First-principles data

formula & symmetry & case & theory & remark & highest Γ-point phonon frequency [cm-1] \\
\hline
tetragonal zinc manganese germanide ZnMnGe & No. 129 & on the lattice of MgMnGe & GGA-PBEsol & without LO-TO splitting & 244 \\